O penetration into Ru(10$\bar{1}$0) (weakest-bound atom of a 10.1 atoms/nm² O adlayer (7 per supercell), from its preferred adsorption site to its preferred subsurface site in the top 2.15 Å, others still adsorbed) was studied in BEEF-vdW + harmonic transition-state theory on rescaled rev-vdW-DF2 geometries and vibrations (remark: not checked against measurements; a lower route may have been missed; the saddle leads to a state with another adatom moved), where its log10 of the rate constant in s⁻¹ (200 °C) equals -15.5, its log10 of the rate constant in s⁻¹ (300 °C) equals -10.5 and its log10 of the rate constant in s⁻¹ (400 °C) equals -7.1.
Within HSE06, missing O atom with 2 F atoms added, near the boundary of monoclinic HfO$_{2}$(001) on amorphous SiO$_{2}$ (0.6 Å from interface 1 on the amorphous SiO$_{2}$ side) (remark: one site in one model; not checked against measurements) is found to have a binding energy (positive if bound) relative to 2 separate atoms of interstitial F 4.7 Å into the amorphous SiO2 (Fermi level at the VBM of monoclinic HfO2) of 6.05 eV, a binding energy (positive if bound) relative to 2 separate atoms of interstitial F 4.7 Å into the amorphous SiO2 (Fermi level at mid-gap of monoclinic HfO2) of 4.00 eV and a binding energy (positive if bound) relative to 2 separate atoms of interstitial F 4.7 Å into the amorphous SiO2 (Fermi level at the CBM of monoclinic HfO2) of 1.51 eV.
CH$_{3}$CH(CH$_{2}$)CH$_{3}$ ligand loss from Al(CH$_{3}$CH(CH$_{2}$)CH$_{3}$)Cl* to give AlCl* and CH$_{3}$CH(CH$_{2}$)CH$_{3}$* on the Al-terminated (10$\bar{1}$1) surface of Ni$_{2}$Al$_{3}$ was studied in RPBE//rev-vdW-DF2 (remark: the barrier may be too low, as DFT didn't follow the whole path), where its activation barrier from the adsorbed reactant equals 0.51 eV.
Within r2SCAN with semicore states, an O atom (bonded to 1 In and 2 Zn at 1.92 to 2.11 Å) in a-In–Ga–Zn–O with cation ratio In:Ga:Zn = 5:1:6 (quenched, defect-free, sample ID 6) (remark: such values missed their lab check; a learned potential made the glass) is found to have a quadrupole coupling C_Q of ¹⁷O of 4.40 MHz.
Within DD-PBE0 on HSE06 geometries, a complex of beryllium replacing gallium and an interstitial hydrogen atom in β-Ga$_{2}$O$_{3}$ (charge +1, spin 1/2, on the Ga site with 4 O at a mean 1.84 Å, about C1 symmetry, nucleus: Ga with 6 O at 1.91 to 2.11 Å, 2.11 Å from the atom with the most spin) (remark: the isotropic part lacks core polarization) is found to have an isotropic ⁶⁹Ga hyperfine coupling a of -33.9 MHz and an axial ⁶⁹Ga hyperfine coupling b (A∥ = a + 2b) of -0.38 MHz.
A complex of phosphorus replacing silicon and vanadium replacing silicon in 4H-SiC (P6$_{3}$mc, #186) (4H host, C1-symmetric defect of net charge +1) was studied in r²SCAN, where its mean distance from P to 4 C neighbours (for the defect's P) equals 1.814 Å and its net spin moment equals 1 μB.
Nickel replacing aluminum in wurtzite AlN (P6$_{3}$mc, #186) (q = -2, spin 1/2, defects at 1×10²⁶ m⁻³, phonon-electron scattering omitted, mean over crystal directions) was studied in PBEsol (partly with r2SCAN force constants) + T-matrix and Boltzmann transport (remark: the same calculation in r2SCAN missed its lab check on dopants that give free carriers; the defect's scattering is probably a little low; leaves out scattering by the defect's spin or reorientation; sensitive to a small gap between the defect's levels), where its lattice thermal conductivity at 300 K (free paths limited by boundaries to 20 nm) equals 25.8 W/(m K), its lattice thermal conductivity at 300 K (free paths limited by boundaries to 100 nm) equals 49.4 W/(m K) and its lattice thermal conductivity at 300 K (free paths limited by boundaries to 1000 nm) equals 74.5 W/(m K).
Within PBEsol on HSE06 geometries, a complex of tantalum replacing zirconium and an interstitial hydrogen atom in monoclinic ZrO$_{2}$ (P2$_{1}$/c, #14) (charge -1, spin 1/2, about C1 symmetry, nucleus: O with 3 Zr at 2.15 to 2.20 Å, 1 H at 2.25 Å and 1 Ta at 2.25 Å, 2.25 Å from the atom with the most spin) is found to have an isotropic ¹⁷O hyperfine coupling a of 1.53 MHz, an axial ¹⁷O hyperfine coupling b (A∥ = a + 2b) of -1.90 MHz, a quadrupole coupling eQVzz/h of ¹⁷O of 1.03 MHz and a net spin on the atom (in its Voronoi cell) of 0.019 electrons.
an SnS-type monolayer of PbGeSe2 (Ge and Se above, Pb and Se below) (in a form with the polar displacement along the diagonal, on its own relaxed lattice) was studied in LDA (remark: not checked against measurements), where its energy relative to the polar form equals 11.52 meV per 4-atom cell.
strontium- and tin-codoped wurtzite AlN, with 25% and 25% of cation sites occupied, respectively (fully relaxed, single Al$_{24}$Sr$_{12}$Sn$_{12}$N$_{48}$ SQS) was studied in r2SCAN+rVV10, where its volume per cation site equals 27.52 Å³, its c/a ratio equals 1.571 and its mean internal parameter u equals 0.3872.
The reaction O-VOCl2* + NH3 → O-VOCl(NH2)* + HCl (co-reactant's ligand exchange; following O-H* + VOCl3 → O-VOCl2* + HCl; the grafted V is bonded to one O of the surface) on α-cristobalite SiO2(101) with 4.9 single silanols per nm² (1.63 nm² cell) was studied in RPBE//r2SCAN+rVV10 (remark: not checked against measurements), where its adsorption energy before reaction (negative if bound) equals -0.32 eV, its reaction energy (from the separated reactants to the separated products) equals 0.60 eV, its reaction energy (from the separated reactants to the separated products, at the best site found) equals 0.57 eV, its reaction energy (from the separated reactants to the adsorbed products, before desorption) equals 0.58 eV and its desorption energy of the gaseous product equals 0.02 eV.
near-surface Si out-diffusion in Rh(110) (1.6 Si nm⁻², emergence from the most stable subsurface site (2.15–4.3 Å deep) to the most stable surface site) was studied in BEEF-vdW on rescaled rev-vdW-DF2 geometries (remark: not checked against measurements; metastable, as a structure with a displaced host atom lies over 1 eV lower; a whole plane shifted sideways, so it may depend on the slab's size; the saddle leads to a state with a displaced host atom; not the effective barrier, as the route passes a lower minimum that would trap the atom), where its energy of the saddle point relative to the starting site (without zero-point energy) equals 0.33 eV.
Cobalt replacing titanium in anatase TiO$_{2}$ (charge +1, spin 1, about Cs symmetry, nucleus: O with 1 Co at 1.90 Å and 2 Ti at 1.92 to 1.98 Å, 1.9 Å from the atom with the most spin, mean of 2 alike) was studied in r2SCAN on HSE06 geometries (remark: a lower, rearranged state exists; in a test radical the isotropic part was over 25% off the all-electron value), where its isotropic ¹⁷O hyperfine coupling a equals -0.28 MHz and its axial ¹⁷O hyperfine coupling b (A∥ = a + 2b) equals 1.62 MHz.
Interstitial H next to interstitial H in ZrSiO4 (I41/amd) (charge +1, spin 1/2, about C1 symmetry, nucleus: O with 1 Si at 1.62 Å and 2 Zr at 2.22 to 2.25 Å, 2.25 Å from the atom with the most spin) was studied in HSE06 (remark: this charge is never the stable one), where its isotropic ¹⁷O hyperfine coupling a equals 5.22 MHz, its axial ¹⁷O hyperfine coupling b (A∥ = a + 2b) equals -1.75 MHz, its quadrupole coupling eQVzz/h of ¹⁷O equals 2.98 MHz, its field-gradient asymmetry η equals 0.88, its net spin on the atom (in its Voronoi cell) equals 0.033 electrons and its net s spin on the atom (in its PAW sphere) equals -0.001 electrons.
Within r2SCAN with a full core hole, an O atom (neighbours Ga at 1.85 Å (which has 4 O), Ga at 1.93 Å (5 O), Zn at 2.12 Å (4 O), In at 2.25 Å (6 O); 3.6 Å from the defect) at an O vacancy (charge 0; the missing O was bonded to 2 In and 1 Ga; nearest metals In at 1.7 Å, In at 1.8 Å, Ga at 2.2 Å, Ga at 2.9 Å and In at 3.4 Å) in amorphous InGaZnO$_{4}$ with a low mass density of 5.24 g cm⁻³ (broadening = 1 eV, energy calibrated to expt. ZnO peak) (remark: not checked against measurements; a learned potential made the glass) is found to have a peak cross-section of the O K-edge absorption (1st of 4 peaks) of 0.90 Mb, a peak cross-section of the O K-edge absorption (2nd of 4 peaks) of 1.12 Mb, a peak cross-section of the O K-edge absorption (3rd of 4 peaks) of 0.81 Mb and a peak cross-section of the O K-edge absorption (4th of 4 peaks) of 0.37 Mb.
The etch step (*Ge)SiI3 + H2O(g) → *GeH + SiI3(OH)(g) (H2O breaking the last Si-Ge back bond) on H/Ge(111) at a coverage of one H on every top-layer Ge atom (supercell cross-section 1.25 nm²) was studied in HSE06-D3(BJ)//r2SCAN+rVV10 (remark: its k-points omit Γ, so the gap may be too wide), where its lowest unoccupied level of the slab (after the step, with any gaseous product gone, relative to vacuum) equals -3.05 eV.
A Si dangling bond (backed by three Si, a centre of the Pb family) with added Br near the interface of SiO$_{2}$/Si(001) (model 3) (depth in Si = 0.9 Å, relative to interface 1) was studied in HSE06 (remark: one site in one model; shallow levels aren't counted; a lower structure may be missing), where its stable charge across the gap of Si equals 0.00 e.
Within rev-vdW-DF2, a NH$_{2}$ adlayer on Al-terminated D0₂₃ ZrAl$_{3}$(110) (cell cross-section 1.47 nm^2) is found to have a work function (0.7 per nm²) of 3.86 eV, a mean Bader charge per adsorbate (0.7 per nm²) of -0.88 e, a work function (2.0 per nm²) of 3.20 eV, a mean Bader charge per adsorbate (2.0 per nm²) of -0.89 e, a work function (4.1 per nm²) of 2.63 eV and a mean Bader charge per adsorbate (4.1 per nm²) of -0.93 e.
Pd_Al at the (112)[1$\bar{1}$0] symmetric tilt grain boundary in θ-CuAl$_{2}$ (most energetically favourable site, 1 impurity atom per 0.83 nm²) was studied in r²SCAN, where its shortest Pd-Al distance from the solute equals 2.49 Å, its shortest Pd-Cu distance from the solute equals 2.60 Å and its Voronoi volume of the Pd solute equals 14.1 Å³.
a single manganese adatom at an A-type step, with its square microfacet, on Mg(0001) was studied in RPBE (remark: the same calculation in r2SCAN+rVV10 missed its lab check on metal adatoms; the adatom is metastable, as it's lower once it enters or rearranges the surface), where its adsorption energy at the step's foot, from the free atom (negative if bound) equals -1.965 eV.
Diffusion of interstitial carbon in MoP (P$\bar{6}$m2, #187) (fastest diffusion direction, in the (001) plane, p(CH$_{4}$) = p(H$_{2}$) = 1 bar, assuming a dilute solution and no compound formation) was studied in r2SCAN+rVV10 + harmonic transition-state theory on rescaled r2SCAN geometries and vibrations (remark: not checked against measurements), where its log10 of the permeability in atoms/(m s) (100 °C) equals -52.0, its log10 of the permeability in atoms/(m s) (400 °C) equals -16.6 and its log10 of the permeability in atoms/(m s) (800 °C) equals 0.1.
Within r2SCAN on HSE06 geometries, a complex of yttrium replacing hafnium and yttrium replacing zirconium in ordered Hf$_{0.5}$Zr$_{0.5}$O$_{2}$ (Pc, #7) (polar orthorhombic phase, Hf and Zr in alternate (001) planes, charge -1, spin 1/2, about C1 symmetry, nucleus: O with 2 Hf at 2.05 to 2.28 Å and 1 Zr at 2.18 Å, 2.36 Å from the atom with the most spin) (remark: this charge is never the stable one) is found to have a quadrupole coupling eQVzz/h of ¹⁷O of -4.24 MHz and a net spin on the atom (in its Voronoi cell) of 0.277 electrons.
Within r2SCAN ΔSCF on r2SCAN+rVV10 geometries, a C atom (in CH3Zn; bonded to 3 H and Zn) of the adsorbed product of the step O-H* + ZnMe2 → O-ZnMe* + CH4 on (0001) face of wurtzite-structure ZnO after hydroxylation, carrying 5.6 OH bridges per nm² (surface coverage 0.92 nm⁻²) (remark: not checked against measurements; the slab has an unscreened polarization field; the product may have lower forms) is found to have a core-level C 1s binding-energy shift (relative to C bonded to 3 H and Zn in gaseous ZnMe2) of -2.45 eV, an initial-state part of the C 1s shift (relative to C bonded to 3 H and Zn in gaseous ZnMe2) of -1.32 eV and a final-state (screening) part of the C 1s shift (relative to C bonded to 3 H and Zn in gaseous ZnMe2) of -1.13 eV.
Within optB88-vdW//rev-vdW-DF2, the reaction SiH2I2* → SiHI2* + H* on Si-terminated TaSi2(10-12) precovered with 7.9 CH3O per nm² (1.53 nm² cell) (remark: the same calculation in rev-vdW-DF2 missed its lab check on clean surfaces' barriers; the layer has a lower arrangement that the search missed; the surface itself rearranges; counts from the reactant's rearranged layer; the top may be too high, as its layer is in a higher form than the reactant's; the search may have missed a lower arrangement of the layer; may include a further rebuilding of the surface) is found to have an energy of the transition state relative to the gas-phase reactant of 0.95 eV.